{"compound": "Pb3Sn2SeTe4", "space_group": "R-3m", "system": "+1.6% (11-20) biaxial strain", "method": "PET-OMat-S (machine-learned potential)", "volume [Å³ per atom]": 34.0}
{"compound": "Ti3S2Se4", "space_group": "P3m1", "system": "-0.5% (0001) biaxial strain", "method": "r2SCAN+D3(BJ)", "remark": "without LO-TO splitting", "highest zone-center phonon [cm⁻¹]": 370}
{"compound": "TlNaS", "space_group": "P4/nmm", "method": "HSE", "volume [Å³ per atom]": 25.8}
{"compound": "InGaAl2Sb4", "space_group": "P-4m2", "method": "LAK", "volume [Å³ per atom]": 32.3}
{"compound": "KAlC2O6", "space_group": "R-3", "method": "PET-OMat-S (machine-learned potential)", "bulk modulus [GPa]": 61}
{"compound": "CoAuSn2", "space_group": "P-3m1", "method": "r²SCAN", "resistivity from phonons at 300 K (in the basal plane) [μΩ cm]": 8.476, "resistivity from phonons at 300 K (along c) [μΩ cm]": 33.51, "electron-phonon coupling constant λ": 0.350, "electrons' mean free path at 300 K [nm]": 9.643}
{"compound": "In2SnGeTe6", "space_group": "P31m", "method": "DFT-LDA", "formation energy [eV per atom]": -0.17}
{"compound": "Ni2CuAl", "space_group": "I4/mmm", "method": "PET-OMat-S (machine-learned potential)", "lowest optical phonon at the zone centre (negative if imaginary) [cm⁻¹]": 189.4}
{"compound": "In4AlN2Sb3", "space_group": "R3m", "system": "with the lattice vectors of In4AlN2As3", "method": "GGA-PBEsol", "remark": "without LO-TO splitting", "highest zone-center phonon [cm⁻¹]": 743}
{"compound": "Al2Ga2TeSSe4", "space_group": "Pm", "method": "DFT-LDA", "energy of mixing from AlGaSSe2 and AlGaTeSe2 in the R3m structure [meV/atom]": 12.59}
{"compound": "Nb4C2SiSn", "space_group": "P-6m2", "method": "PET-OMAD-S (machine-learned potential)", "bulk modulus [GPa]": 175}
{"compound": "CaAg2Ge", "space_group": "R-3m", "method": "r2SCAN-L", "formation energy [eV per atom]": -0.17}
{"compound": "PtCu", "space_group": "Pmma", "method": "HSE12", "volume [Å³ per atom]": 13.6}
{"compound": "SnHfSi2O8", "space_group": "Cmmm", "method": "r2SCAN+rVV10", "calculated band gap [eV]": 3.66}
{"compound": "ZrTiSi2", "space_group": "P21/m", "method": "HISS", "volume [Å³ per atom]": 15.9}
{"compound": "CsPbBiI6", "space_group": "P312", "method": "HISS", "calculated smallest direct gap [eV]": 3.679}
{"compound": "ScZrAl", "space_group": "I4mm", "method": "PET-OMat-S (machine-learned potential)", "volume [Å³ per atom]": 21.0}
{"compound": "ScInSb2Se2Te4", "space_group": "Pm", "method": "BEEF-vdW", "volume [Å³ per atom]": 32.1}
{"compound": "Ba4PIBr4", "space_group": "Cm", "method": "r²SCAN", "calculated band gap [eV]": 1.92}
{"compound": "Bi2S2Se", "space_group": "R-3m", "method": "HSE06+D3(BJ)", "electron effective mass [electron masses]": 0.19}
{"compound": "K2HfTeO6", "space_group": "Fm-3m", "system": "[001] axis strained by +2.4%, remaining dimensions unchanged", "method": "r2SCAN+D3(BJ)", "lowest optical phonon at the zone centre (negative if imaginary) [cm⁻¹]": 132.6, "mean electronic relative permittivity": 3.879, "long-wavelength refractive index (mean over directions)": 1.970, "birefringence (extraordinary less ordinary index)": 0.008}
{"compound": "Cu2InGaSe4", "space_group": "I-4", "method": "PET-OMAD-S+D3(BJ) (machine-learned potential)", "volume [Å³ per atom]": 22.0}
{"compound": "Sc3O", "space_group": "R-3c", "method": "r²SCAN", "resistivity from phonons at 300 K (in the basal plane) [μΩ cm]": 219.2, "resistivity from phonons at 300 K (along c) [μΩ cm]": 45.31, "electron-phonon coupling constant λ": 0.501, "electrons' mean free path at 300 K [nm]": 1.827}
{"compound": "Sr2SiF8", "space_group": "C2/m", "method": "r2SCAN+D3(BJ)", "remark": "without LO-TO splitting", "highest zone-center phonon [cm⁻¹]": 815}
{"compound": "Ti4NiZn", "space_group": "P4/mmm", "method": "HSE", "calculated band gap [eV]": 0.00}
{"compound": "NaLuS2", "space_group": "R-3m", "system": "+1.5% (0001) biaxial strain", "method": "HSE", "calculated band gap [eV]": 3.41}
{"compound": "rhombohedral Ni3C", "system": "uniaxial strain ∥ [11-20]: +1%", "method": "BEEF-vdW", "density of states within about 0.2 eV of the Fermi level [states/eV per atom]": 0.656, "energy relative to the unstrained cell [meV/atom]": 0.433, "uniaxial stress, positive in tension [GPa]": 1.405}
{"compound": "CsKAgSb", "space_group": "P21/m", "system": "-3.6% biaxial strain in the (001) plane", "method": "MACE-MPA-0 (machine-learned potential)", "energy relative to the unstrained cell [meV/atom]": 4.004, "mean in-plane stress, positive in tension [GPa]": -0.325}
{"compound": "Sn2GeSi", "space_group": "Cm", "method": "DFT-LDA", "density of states within about 0.2 eV of the Fermi level [states/eV per atom]": 0.393}
{"compound": "LaNiBi", "space_group": "P63/mmc", "system": "with the lattice vectors of LaNiSb", "method": "GGA-PBEsol", "remark": "without LO-TO splitting", "highest zone-center phonon [cm⁻¹]": 228}
{"compound": "Zr2In", "space_group": "I4/mmm", "method": "HSEsol", "density of states within about 0.2 eV of the Fermi level [states/eV per atom]": 0.783, "mean Fermi velocity [10⁵ m/s]": 4.372}
{"compound": "Ca2HgF6", "space_group": "Immm", "system": "-2.4% (001) biaxial strain", "method": "GGA-PBEsol", "energy relative to the unstrained cell [meV/atom]": 6.730, "mean in-plane stress, positive in tension [GPa]": -3.400}